Calculations on an unsupported 6-cation-layer (001) slab cleaved from ferroelectric o-HfO2 (Pca21) (polar axis c, 1×2 cell, with 2 × (OH⁻ added on the positive face and H⁺ added on the negative face), doped with 1 Al for Hf and 1 interstitial H per 52 Å² cell, dopants in the outermost cation layer at the polarization's positive face) with PBEsol on r²SCAN+rVV10 geometries (remark: the same calculation in r2SCAN+rVV10 missed its lab check) yield an E_seg (referenced to the film center, negative if favorable) of -1.390 eV per Al.